HSE12s predicts that Cl substituting for F (next to 6 K) in FrK2F3 (P-3m1) (3.7% Cl) has a theoretical largest energy gap near the Fermi level of 6.724 eV and a theoretical occupied-unoccupied gap of 6.724 eV.